Calculated properties

layer of Al adatoms on the Al-terminated (100) surface of NiAl, 1.0 nm² cell; rev-vdW-DF2; φ (coverage 16.1 nm⁻²): 4.20 eV; average Bader charge per adsorbate at a coverage of 16.1 nm⁻²: 0.01 e
H-covered Pt(111) at a coverage of 1.2 H atoms/nm², starting from the clean surface, 0.80 nm² cell; RPBE//r2SCAN+rVV10 (remark: r2SCAN+rVV10 missed its lab check on level shifts; r2SCAN+rVV10's magnetism here may be an artefact); work function: 5.45 eV; ΔΦ relative to the unmodified surface: -0.05 eV
MoP in P-6m2, free-standing 1.75 nm thick (0001) film, 11 atomic layers, both faces P-terminated; PBEsol on rescaled r2SCAN geometries (remark: this method missed its lab check on elements' work functions); work function: 5.51 eV
bare (111) face of copper, full inhibitor layer of N,N-dimethylaniline (bound by PhNMe2 → C8H10N* + ½ H2), 1.48 nm² cell, 2.0 molecules per nm²; r2SCAN+rVV10 (remark: the full layer is unfavourable at 200 °C and 100 Pa; this layer may not form); work function: 3.67 eV
individual Co atom on a free-standing graphene membrane with one C vacancy, its 3 undercoordinated neighbours replaced by N, where it lands, in a periodic sheet of 71 atoms; r2SCAN+rVV10; work function on the side with the atom: 3.71 eV
P-adsorbed δ-Ni₂Si(100) (Ni termination, axis order b < a < c), 1.05 nm² cell; rev-vdW-DF2 (remark: at best metastable in rev-vdW-DF2); φ (coverage 17.2 nm⁻²): 4.60 eV; average Bader charge per adsorbate at a coverage of 17.2 nm⁻²: -0.10 e
Al in No. 225, freestanding [100]-oriented nanowire, 0.45 nm in diameter,, 4 atoms per repeat; RPBE on rescaled r2SCAN geometries (remark: this method missed its lab check on elements' work functions; run without spin, though it may be magnetic); work function: 4.13 eV
one Na atom on free-standing monolayer 1H-NbS2 with one S vacancy in the upper face, where it lands from above, in a periodic sheet of 47 atoms; rev-vdW-DF2; work function on the side with the atom: 5.08 eV
TaN in No. 187, suspended (0001)-oriented film, 1.88 nm in thickness,, 13 atomic layers, both faces Ta-terminated; RPBE on rescaled r2SCAN geometries (remark: this method missed its lab check on elements' work functions); work function: 4.95 eV
layer of surface-bound SiH₃ on (010)-oriented NiSi with nickel–silicon termination (unit cell with b < a < c), 1.16 nm² cell; rev-vdW-DF2; φ (coverage 6.9 nm⁻²): 4.43 eV; average Bader charge per adsorbate at a coverage of 6.9 nm⁻²: -0.13 e
atomic H adlayer on Al-terminated RuAl(100), 1.07 nm² cell; rev-vdW-DF2; φ (coverage 0.9 nm⁻²): 3.79 eV; average Bader charge per adsorbate at a coverage of 0.9 nm⁻²: -0.77 e; φ (coverage 13.0 nm⁻²): 5.17 eV; average Bader charge per adsorbate at a coverage of 13.0 nm⁻²: -0.55 e; φ (coverage 16.7 nm⁻²): 5.74 eV; average Bader charge per adsorbate at a coverage of 16.7 nm⁻²: -0.54 e
pseudomorphic Mg on bare cubic TaN(100), 1 monolayer; r2SCAN+rVV10 (remark: depends on the slab's thickness, as the crystal is unstable; a soft, vacancy-free slab, unlike the real crystal; the slab's layers can slide, which moves energies by 0.2 eV); work function: 3.57 eV; d_min(first layer–N_sub): 2.16 Å; surface-layer spin moment per atom, magnitude, from Hirshfeld analysis: 0.00 μB